gamma-InSe, Ga substitutional on Se (site 2 of 2), 1/14 substitution
functional: r2SCAN+rVV10
energy of substitution: 3.27 eV

Mo2S3 (P2_1/m)
functional: r²SCAN
mean Mo–neighbor distance (8 nearest neighbors): 2.561 Å

Ag2CuPS4(100) surface (I-4), 5.5 Å thick film
functional: HSE
theoretical bandgap energy: 2.92 eV

Ga5AlP2Sb4 (P1), neutral Ga vacancy (site 1 of 3), 24-atom cell
functional: r²SCAN
average nearest-neighbor outward relaxation at the defect site: -0.223 Å
largest displacement of a host atom: 0.357 Å

AgBiSBr2 (Cmcm), neutral Bi antisite on the Ag site, 30-atom simulation cell
functional: N12
remark: doubtful
total spin moment m_s of the cell: 0.328 μ_B
largest local spin magnetic moment μ_spin: 0.097 μ_B

YPt2Ni3 (P6/mmm), Lu substitutional on Y, 1/6 substitution
functional: r²SCAN
remark: doubtful
energy of substitution: 0.10 eV

MgYAu2 (P6_3/mmc)
functional: GGA-PBEsol
near-Fermi-level density of states (DOS, window half-width ≈ 0.2 eV): 0.633 states/eV per atom

Y2Pt3Al (P6_3/mmc)
functional: PET-OMAD-S (machine-learned potential)
bulk modulus K: 137 GPa

Sc2CoAs (Amm2)
functional: PET-OMat-S (machine-learned potential)
bulk modulus K: 102 GPa

In4NPAs2 (Pmm2), Sn substitutional on In (next to 1 N), 1/16 substitution
functional: r2SCAN+D3(BJ)-ATM
energy of substitution: 0.64 eV

GeSi11C2 (Cm)
functional: r2SCAN+SOC
near-Fermi-level density of states (DOS, window half-width ≈ 0.4 eV): 0.041 states/eV per atom

Sc5PdNi4(110) surface (P4/mmm), 6.7 Å thick film
functional: GGA-PBEsol
remark: doubtful
near-Fermi-level density of states (DOS, window half-width ≈ 0.2 eV): 0.727 states/eV per atom

PdTl2Cl6 (Fm-3m)
functional: HSE
mean atomic volume: 27.5 Å3/atom

Al2SSe2 (Imm2), neutral S monovacancy, 45-atom simulation cell
functional: CAM-B3LYP
theoretical largest E_g near the Fermi energy: 6.225 eV
theoretical HOMO-LUMO gap: 6.225 eV

MoRu6, slab cut parallel to the (001) plane, t_film ≈ 12 Å, surface ∥ parent {210}_cubic
functional: HSE
theoretical bandgap energy: 0.00 eV

TbNi2P2(100) surface (I4/mmm), 7.7 Å thick film
functional: GGA-PBEsol
work function φ: 3.92 eV